VTe (#129), at 600 K by r2SCAN+rVV10 -> frequency at 50% cumulative lattice thermal conductivity 47 cm^-1, frequency at 90% cumulative lattice thermal conductivity 213 cm^-1
Ba2CrSbO6 (Fm-3m), at 600 K by r2SCAN+U -> frequency at 50% cumulative lattice thermal conductivity 74 cm^-1, frequency at 90% cumulative lattice thermal conductivity 226 cm^-1
RbIn₃S₅ (#10), at 300 K by r2SCAN+rVV10 -> frequency at 50% cumulative lattice thermal conductivity 53 cm^-1, frequency at 90% cumulative lattice thermal conductivity 211 cm^-1
ZnCr5S8 (I-4m2), at 300 K by r²SCAN -> frequency at 50% cumulative lattice thermal conductivity 58 cm^-1, frequency at 90% cumulative lattice thermal conductivity 155 cm^-1
HoCrTeO₆ (#163), at 300 K by r2SCAN+U -> frequency at 50% cumulative lattice thermal conductivity 71 cm^-1, frequency at 90% cumulative lattice thermal conductivity 216 cm^-1
Al₂Se₂S (#44), at 600 K by r2SCAN+rVV10 -> frequency at 50% cumulative lattice thermal conductivity 58 cm^-1, frequency at 90% cumulative lattice thermal conductivity 118 cm^-1
MoTe₂O₇ (#14), at 600 K by r²SCAN -> frequency at 50% cumulative lattice thermal conductivity 35 cm^-1, frequency at 90% cumulative lattice thermal conductivity 357 cm^-1
otavite (CdCO3) (R-3c), at 300 K by r²SCAN -> frequency at 50% cumulative lattice thermal conductivity 63 cm^-1, frequency at 90% cumulative lattice thermal conductivity 149 cm^-1
GdF3 (Pnma), at 600 K by r²SCAN -> frequency at 50% cumulative lattice thermal conductivity 62 cm^-1, frequency at 90% cumulative lattice thermal conductivity 193 cm^-1
Sr₂SnO₂S₂ (#12), at 600 K by r²SCAN -> frequency at 50% cumulative lattice thermal conductivity 51 cm^-1, frequency at 90% cumulative lattice thermal conductivity 203 cm^-1
TbAsSe (#62), at 600 K by r²SCAN -> frequency at 50% cumulative lattice thermal conductivity 75 cm^-1, frequency at 90% cumulative lattice thermal conductivity 139 cm^-1
CaAl2Sb2O7 (R32), at 300 K by r²SCAN -> frequency at 50% cumulative lattice thermal conductivity 49 cm^-1, frequency at 90% cumulative lattice thermal conductivity 127 cm^-1